| crystal | theory | r(C···I) of the scissile bond in the transition structure [Å] | imaginary frequency of the transition state (magnitude, rigid slab) [cm-1] | total net Bader charge of the adsorbed species in the TS geometry [e] | zero-point energy contribution to the forward activation barrier [eV] |
|---|---|---|---|---|---|
| CH₃I(ads) → CH₃(ads) + I(ads) on NiSi(111) with mixed Ni/Si termination | rev-vdW-DF2 | 2.66 | 363 | -0.18 | -0.05 |
| the reaction CH3I* → CH3* + I* on Al-terminated γ-TiAl(110) | rev-vdW-DF2 | 2.64 | 365 | -0.46 | -0.06 |